DFT results

r2SCAN+rVV10 predicts that the reaction O-[C3H9Si]* + Ir(acac)3 → O-Ir(acac)2* + [C3H9Si]acac (Ir(acac)3 = tris(acetylacetonato)iridium) at a full inhibitor layer of (dimethylamino)trimethylsilane (bound by SiMe3(NMe2) + H* → SiC3H9* + C2H7N; 0.7 per nm²) on model SiOCH: methylated a-SiO2, 2.8 Si-CH3 nm⁻², 1.4 OH nm⁻² (slab cell with a surface area of 1.45 nm²) (remark: not checked against measurements; from a constrained structure, not a true saddle; one patch of a glass that a learned potential made; the slab may have a lower form) has a ΔETS (vs. separated reactants) of 3.15 eV.

optB88-vdW//r2SCAN+rVV10 predicts that the reaction Ru(tmm)(CO)3 → Ru(tmm)(CO)2* + CO* (Ru(tmm)(CO)3 = tricarbonyl(trimethylenemethane)ruthenium) at a full inhibitor layer of butanal (bound by butanal → C4H7O* + ½ H2; 4.0 per nm²), less one molecule per cell, on W(110) (clean surface) (slab cell with a surface area of 1.48 nm²) (remark: not checked against measurements; the inhibitors move aside, over an unknown barrier; the top may be a constrained point on the way into the layer) has a ΔETS (vs. separated reactants) of 0.55 eV and a ΔE‡ shift of the TS level by the inhibitor (inhibited − uninhibited, best site on each) of 5.10 eV.

optB88-vdW//r2SCAN+rVV10 predicts that the reaction Hf(MeCp)2Me(OMe) → C14H19HfO* + H* (by C-H scission; Hf(MeCp)2Me(OMe) = methoxo(methyl)bis(methylcyclopentadienyl)hafnium) at a full inhibitor layer of acetic acid (bound by AcOH → C2H3O2* + ½ H2; 7.6 per nm²) on bare Ru(0001) (1.57 nm² cell) (remark: not checked against measurements; from a constrained structure, not a true saddle; the inhibitors move aside, over an unknown barrier) has a ΔETS (vs. separated reactants) of 3.76 eV, an activation barrier from the adsorbed state of 4.56 eV and a ΔE‡ shift of the TS level by the inhibitor (inhibited − uninhibited, best site on each) of 5.34 eV.

r2SCAN+rVV10 predicts that the reaction [CHO2]* + Hf(NMe2)4 → NMe2* + [CHO2]Hf(NMe2)3 (Hf(NMe2)4 = tetrakis(dimethylamido)hafnium) at a full inhibitor layer of HCOOH (bound by HCOOH + NH2* → CHO2* + NH3; 4.3 per nm²), less one molecule per cell, on a-Si3N4 surface bearing 4.3 NH2 groups and 4.3 NH groups per nm² (slab cell with a surface area of 1.16 nm²) (remark: not checked against measurements; an unconfirmed saddle; its edge-sharing tetrahedra may be unusually reactive; one patch of a glass that a learned potential made; the slab has a lower form) has a ΔETS (vs. separated reactants) of -0.12 eV and an activation barrier from the adsorbed state of 1.00 eV.

HSE06-D3(BJ)//r2SCAN+rVV10 gives the reaction [C2H3O2]* + Hf(NMe2)4 → NMe2* + [C2H3O2]Hf(NMe2)3* (Hf(NMe2)4 = tetrakis(dimethylamido)hafnium) at a full inhibitor layer of acetic acid (bound by AcOH + OH* → C2H3O2* + H2O; 5.4 per nm²), less one molecule per cell, on amorphous Al2O3 film surface with an areal OH density of 7.2/nm² (slab cell with a surface area of 1.11 nm²) (remark: not checked against measurements; one patch of a glass that a learned potential made; the reference layer relaxed to a lower form; the slab has a lower form) a ΔETS (vs. separated reactants) of 0.84 eV and an activation barrier from the adsorbed state of 1.85 eV.